Computed values

At the DFT-PBEsol level, Li3Ag3Sn2 (Pmmm) shows a DOS within ~0.4 eV of E$_F$ of 0.312 states/eV per atom.

According to DFT-PBEsol, N substituting for C (next to 4 Hf and 2 V) in VHf2NbC4 (Pmmm) (6.25% N) has a DOS within ~0.4 eV of E$_F$ of 0.342 states/eV per atom.

At the r2SCAN+rVV10 level, a sheet of CdNiCl4 (C2/m) (2 layers) shows a CBM depth below vacuum of 5.20 eV.

According to DFT-PBE, a neutral As vacancy (site 1 of 2) in Cu6As2P3Br3 (R3) (28-atom cell) has an avg. 1NN radial relaxation around the defect (+ outward, − inward) of -0.267 Å and a maximum host-atom displacement of 1.741 Å.